DFT results

orthorhombic ThClF$_3$ (Pnma)
functional: r²SCAN+rVV10
E$_{form}$: -4.00 eV per atom

rhombohedral ReNaN$_2$ (R3m)
functional: r²SCAN
E$_{form}$: -0.48 eV per atom

triclinic GaTl$_5$S$_4$ (P-1)
functional: optB86b-vdW
E$_{form}$: -0.46 eV per atom

ThPd3 (P63/mmc)
functional: r²SCAN
E$_{form}$: -0.94 eV per atom

tetragonal Fe$_2$UAs$_2$ (I4/mmm)
functional: r²SCAN
E$_{form}$: -0.49 eV per atom

rhombohedral TbNa$_3$Cl$_6$ (R-3)
functional: r²SCAN
E$_{form}$: -2.32 eV per atom

PbFCl-type lanthanum fluorosulfide
functional: r²SCAN+rVV10
E$_{form}$: -3.50 eV per atom

LaRh3B2 (P6/mmm)
functional: r²SCAN
E$_{form}$: -0.72 eV per atom